Crystal  Case  Theory  Remark  Result
surface reaction CH2CHCHCH2_ads → CH2CHCHCH_ads + H_ads on single-crystal Rh(111)  -  r²SCAN+rVV10//rev-vdW-DF2  not checked against measurements; the slab's lower magnetic state isn't used  surface reaction energy ΔE, each adsorbate in its own cell -0.14 eV
β-ZrF4(100) with one added ZrF4 unit  ligand transfer F* + Al(CH3)3 → CH3* + AlF(CH3)2, which hands CH3 to the added Zr atom (originally bonded to 6 F), 1.54 nm² surface cell  r²SCAN+rVV10  not checked against measurements; the product has a lower form  reaction energy from the separated reactants to the separated products 0.83 eV; energy to desorb the gaseous product 2.48 eV
bare Ru(0001)  reaction Ru(tmm)(CO)3 → Ru(tmm)(CO)3* (between the inhibitors; Ru(tmm)(CO)3 = tricarbonyl(trimethylenemethane)ruthenium) at a full inhibitor layer of benzaldehyde (bound by benzaldehyde → C7H5O* + ½ H2; 2.5 per nm²), less one molecule per cell,, 1.57 nm² cell  r²SCAN+rVV10  not checked against measurements; the inhibitors move aside, over an unknown barrier  energy of the adsorbed products relative to the separated reactants -2.83 eV
amorphous HfO2 with 6.7 OH/nm²  reaction [C4H10N]* + HfCp(NMe2)3 → NMe2* + [C4H10N]Hf(C5H5)(NMe2)2 (HfCp(NMe2)3 = (cyclopentadienyl)tris(dimethylamido)hafnium) at a full inhibitor layer of butylamine (bound by BuNH2 + OH* → C4H10N* + H2O; 4.2 per nm²), less one molecule per cell,, 1.19 nm² supercell  r²SCAN+rVV10  not checked against measurements; in the adsorbed product the ligand only bridges to the surface; one patch of a glass that a learned potential made  energy of the adsorbed products relative to the separated reactants 0.10 eV
reaction Cu(Me-amd)* → Cu(CH3NC(CH3)NCH2)* + H* on Al-terminated θ-CuAl2(001)  Me-amd: N,N'-dimethylacetamidinate  optB88-vdW//rev-vdW-DF2  this method puts whole depositions too far uphill  surface reaction energy ΔE, each adsorbate in its own cell 0.12 eV
otherwise H-terminated Si(001)-(2×1)  reaction SnCl2(g) → SnCl2* (addition to dangling bonds; the Sn atom bridges the two sites) at the two atoms of one dimer (bare Si and bare Si), 2.36 nm² supercell  rev-vdW-DF2//r²SCAN+rVV10  not checked against measurements  final-state energy referenced to the separated reactants -1.25 eV
amorphous SiO2 with 4.1 OH/nm²  reaction O-SiH(NMe2)2* + H2O → O-SiH(NMe2)(OH)* + HNMe2 (co-reactant's ligand exchange; following O-H* + SiH(NMe2)3 → O-SiH(NMe2)2* + HNMe2; the grafted Si is bonded to one O of the surface), 1.45 nm² surface cell  ωB97M-V//r²SCAN+rVV10  not checked against measurements; one patch of a glass that a learned potential made; the by-product is still bonded  reaction energy ΔE, separated reactants → adsorbed products (before desorption) -0.44 eV; desorption energy of the volatile product 0.18 eV
elementary step CH2C(CH2)N* + * → CH2CN* + CH2* on Cu(111)  -  rev-vdW-DF2  not checked against measurements  surface reaction energy ΔE, each adsorbate in its own cell 0.85 eV
hydrogenated a-SiCN containing 39 atom % H (Si36N22C28H54 supercell)  reaction Si-CH3 + H2O → Si-OH + CH4 of one molecule with one Si-CH3 bond, attack at the Si of one SiN2C2 unit, 1.87 Å bond taken as typical, leaving C attached to 3 H and 1 Si at 110°, 111° and 113° to this bond  r²SCAN+rVV10  this method missed its lab check on reaction energies; the glass is a bond-switching model  ΔE_rxn (vs. free molecule + empty glass, by-product removed to the gas phase, negative = favourable) -1.20 eV
bare TiN(100)  reaction [CH3S]* + MoCl5 → Cl* + [CH3S]MoCl4* at a full inhibitor layer of methanethiol (bound by MeSH → CH3S* + ½ H2; 6.2 per nm²), less one molecule per cell,, 1.78 nm² cell  optB88-vdW//r²SCAN+rVV10  not checked against measurements  reaction energy from the separated reactants to the separated products -0.44 eV
bare rutile TiO2(110)  etch step *TiBr + HBr(g) → *TiBr-Br + H (on 1 O) (HBr splitting its H-Br bond; once the site has reacted with 1 HBr), 1.15 nm² cell  RPBE//r²SCAN+rVV10  not checked against measurements; other bonds change too; sensitive to the slab's thickness; the product isn't quite the equation's  energy of reaction, separated reactants to product 0.32 eV
the reaction AlF* + H* → Al* + HF* on Mo(111)  -  optB88-vdW//rev-vdW-DF2  this method puts whole depositions too far uphill  surface reaction energy ΔE, each adsorbate in its own cell 1.78 eV
adsorbed MoI4 + adsorbed H → adsorbed MoI3 + adsorbed HI on Si-terminated tetragonal MoSi2(112)  -  rev-vdW-DF2  this method puts whole depositions too far uphill  surface reaction energy ΔE, each adsorbate in its own cell -0.13 eV
dissociation of adsorbed CHCHCHCCH into adsorbed CHCCH and C2H2 on the Si-terminated TaSi2(10-12) surface  -  optB88-vdW//rev-vdW-DF2  not checked against measurements; the surface itself rearranges  surface reaction energy ΔE, each adsorbate in its own cell -0.29 eV
elementary step SiF2CH3* → CH3* + SiF2* on NiSi(111) with mixed Ni/Si termination  -  r²SCAN+rVV10//rev-vdW-DF2  not checked against measurements  surface reaction energy ΔE, each adsorbate in its own cell -0.47 eV
Si0.5Ge0.5(100)-(2×1), with one Cl on each dimer atom  reaction Cl* + SiH4 → H* + SiH3Cl, 1.22 nm² cell  HSE06-D3(BJ)//r²SCAN+rVV10  not checked against measurements; one random arrangement of the alloy  energy of the adsorbed products relative to the separated reactants -0.26 eV; reaction energy from the separated reactants to the separated products -0.19 eV
the reaction Mo((CH3)3CN)2(N(CH3)2)(NH)* → Mo((CH3)3CN)2(N(CH3)2)* + NH* on Mo/N-terminated β-Mo2N(001)  -  optB88-vdW//rev-vdW-DF2  this method puts whole depositions too far uphill; the program warned about an electronic state  surface reaction energy ΔE, each adsorbate in its own cell 0.05 eV
fragmentation of surface-bound Al(CH3CH(CH2)CH3)3Cl into Al(CH3CH(CH2)CH3)2Cl and CH3CH(CH2)CH3 adsorbates on the aluminum-terminated (100) face of RuAl  -  optB88-vdW//rev-vdW-DF2  this method puts whole depositions too far uphill  surface reaction energy ΔE, each adsorbate in its own cell -0.38 eV
the reaction AlH2(acac)* → AlH(acac)* + H* on Al/Rh-terminated RhAl(110)  acac: acetylacetonate  optB88-vdW//rev-vdW-DF2  this method puts whole depositions too far uphill  surface reaction energy ΔE, each adsorbate in its own cell -0.03 eV
reaction Ni(acac)2* + H* → Ni(acac)* + Hacac* on Si-terminated NiSi2(111)  Hacac: acetylacetone (enol), acac: acetylacetonate  RPBE//rev-vdW-DF2  this method puts whole depositions too far uphill  surface reaction energy ΔE, each adsorbate in its own cell -1.17 eV
elementary step Co(CH2CCH2)(CO)3* + * → Co(CO)3* + CH2CCH2* on Co(0001)  -  rev-vdW-DF2  this method puts whole depositions too far uphill; a ligand is bound by another atom than usual; the program warned about an electronic state  surface reaction energy ΔE, each adsorbate in its own cell 0.22 eV
amorphous Si3N4 with surface densities of 4.3 NH2 and 4.3 NH per nm²  reaction N-[C3H7Cl2Si]* + Ru(EtCp)2 → N-Ru(EtCp)* + [C3H7Cl2Si]EtCp (Ru(EtCp)2 = bis(ethylcyclopentadienyl)ruthenium) at a full inhibitor layer of trichloro(propyl)silane (bound by Si(nPr)Cl3 + H* → SiC3H7Cl2* + HCl; 2.6 per nm²), less one molecule per cell,, 1.16 nm² supercell  rev-vdW-DF2//r²SCAN+rVV10  not checked against measurements; its edge-sharing tetrahedra may be unusually reactive; one patch of a glass that a learned potential made; the separated products may be too high; the slab has a lower form  reaction energy from the separated reactants to the separated products 3.08 eV
Al(N(CH3)2)(C2H5)* → Al(N(CH3)2)* + C2H5* on the Al-terminated Al3Ti(110) surface  -  optB88-vdW//rev-vdW-DF2  this method puts whole depositions too far uphill  surface reaction energy ΔE, each adsorbate in its own cell 0.93 eV
the reaction Al(CH3CH(CH2)CH3)2(CH3)* → Al(CH3CH(CH2)CH3)(CH3)* + CH3CH(CH2)CH3* on Al-terminated γ-TiAl(110)  -  optB88-vdW//rev-vdW-DF2  this method puts whole depositions too far uphill  surface reaction energy ΔE, each adsorbate in its own cell -0.18 eV